Compound & System & Method & Smallest lanthanum–nitrogen internuclear separation (central atom to ligand) [angstrom] & Center-to-ligand d$_{max}$(La–N) [angstrom] & Narrowest N–La–N angle [deg] & Largest N–La–N bond angle [deg] \\
\hline
gaseous La(NCO)3⁺ & doublet, cation of: tris(isocyanato)lanthanum & ωB97X-D3(BJ) & 2.208 & 2.357 & 62 & 110 \\